Crystal	Symmetry	Case	Functional	Longitudinal modulus, as AMSET was given it [GPa]
copper beryllium gallium sulfide CuBe₂GaS₄	I4̄	temperature: 300, bands: hse06, carriers: holes, doping: 19	strained cells' stresses (r²SCAN)	163
lithium bismuth sulfide LiBiS₂	R3̄m	temperature: 300, bands: hse06, carriers: holes, doping: 19	strained cells' stresses (r²SCAN)	82
wurtz-stannite copper zinc silicon sulfide	-	temperature: 300, bands: hse06, carriers: holes, doping: 19	strained cells' stresses (r²SCAN)	138
gamma-calcium orthogermanate	-	-	strained cells' stresses (r²SCAN)	157
LiCoSeS	P3m1	temperature: 300, bands: hse06, carriers: holes, doping: 19	strained cells' stresses (r²SCAN)	132
HNbS₂	R3m	-	strained cells' stresses (r²SCAN+rVV10)	108
silver erbium telluride AgErTe₂	P4̄2₁m	-	strained cells' stresses (PBEsol)	80
ordered Mg₀.₅Zn₀.₅O	Pmc2₁	temperature: 300, bands: hse06, carriers: holes, doping: 19	strained cells' stresses (r²SCAN)	198
PdBr₂ (palladium(II) bromide)	Pnnm	temperature: 600, carriers: electrons, doping: 21	strained cells' stresses (r²SCAN+rVV10)	29
AsBaCdI	P3̄m1	temperature: 300, bands: hse06, carriers: electrons, doping: 19	strained cells' stresses (r²SCAN+rVV10)	42
sodium scandium sulfide NaScS₂	R3̄m	temperature: 300, bands: hse06, carriers: holes, doping: 19	strained cells' stresses (r²SCAN)	109
Lu2MgSe4	R-3m	temperature: 300, bands: hse06, carriers: holes, doping: 19	strained cells' stresses (r²SCAN+rVV10)	69
lithium beryllium oxide Li₆BeO₄	Pban	temperature: 300, bands: hse06, carriers: holes, doping: 19	strained cells' stresses (r²SCAN)	187
ordered AuBr₀.₅Cl₀.₅	Cmm2	temperature: 300, carriers: holes, doping: 19	strained cells' stresses (r²SCAN+rVV10)	31
ordered Hg₀.₂₅Zn₀.₇₅Te	I4̄2m	temperature: 300, bands: hse06, carriers: electrons, doping: 19	strained cells' stresses (r²SCAN+rVV10)	79
thallium scandium telluride TlScTe₂	R3̄m	temperature: 600, bands: hse06, carriers: electrons, doping: 19	strained cells' stresses (r²SCAN+rVV10)	71